Computed values

| crystal | space group | case | functional | density of states N(E) averaged over approximately E$_{F}$ ± 0.4 eV [states/eV per atom] |
|---|---|---|---|---|
| Mg$_{2}$Sc$_{6}$N | Fm-3m | Sc$_\text{i}^{×}$, 36 atoms per supercell | r²SCAN | 1.006 |
| Hf$_{3}$ZrSe$_{3}$Te$_{5}$ | P3m1 | - | optB88-vdW | 0.202 |
| Sr$_{2}$N$_{2}$I | P-1 | Na$_\text{Sr}$, on 1 of 12 sublattice sites | BEEF-vdW | 0.434 |
| In3AlN2P2 | P3m1 | - | optB88-vdW | 0.071 |